Computed values

With PET-MAD-S 1.6 (machine-learned potential), we obtain for orthorhombic Al6PAs5 in C222, orthorhombic a frequency of the lowest Γ-point optical mode (negative values denote imaginary frequencies) of 97.06 cm⁻¹, a directionally averaged lattice thermal conductivity κL at 300 K of 52.00 W m⁻¹ K⁻¹ and an average κL at 300 K (isotopically pure) of 52.00 W m⁻¹ K⁻¹.

With RPA@r²SCAN, we obtain for AlP in P42/mnm a ΔE relative to the ZB phase of 82.49 meV atom⁻¹.